First-principles data

Formula  Case  Functional  Remark  Quadrupole coupling C_Q of ¹¹⁵In [MHz]
InGaZnO4 (amorphous)  In atom (bonded to 6 O at 2.04 to 2.53 Å), non-defective cell, melt-quench realization 8  r²SCAN with semicore states  such values missed their lab check, which had only other elements; a learned potential made the glass  -250